Calculated properties

Formula & Symmetry & Method & net magnetic moment μ [μB per atom] \\
\hline
Cs$_{2}$ZrO$_{3}$ & Cmcm & r2SCAN+rVV10 & 0.00 \\